{"compound": "a single Cu adatom at a close-packed step, with Co in every second site of its edge, of Cu(100)", "method": "RPBE", "remark": "the same calculation in r2SCAN+rVV10 missed its lab check on metal adatoms; the added element's arrangement is assumed", "ΔE_ads at the bottom of the step, from the free atom (negative for exothermic adsorption) [eV]": -2.873}
{"compound": "isolated Cu adatom on Rh(111) at an A step (square microfacet)", "method": "DFT-PBEsol", "remark": "the same calculation in r2SCAN+rVV10 missed its lab check on metal adatoms", "ΔE_ads at the bottom of the step, from the free atom (negative for exothermic adsorption) [eV]": -4.281}
{"compound": "single Ir adatom at an A-type step on Ir(111) with Ru in every other edge site", "method": "DFT-PBEsol", "remark": "the same calculation in r2SCAN+rVV10 missed its lab check on metal adatoms; the added element's arrangement is assumed", "ΔE_ads at the bottom of the step, from the free atom (negative for exothermic adsorption) [eV]": -7.896}
{"compound": "isolated Ti adatom on Ru(0001) at an A step (square microfacet)", "method": "DFT-PBEsol", "remark": "the same calculation in r2SCAN+rVV10 missed its lab check on metal adatoms", "ΔE_ads at the bottom of the step, from the free atom (negative for exothermic adsorption) [eV]": -7.501}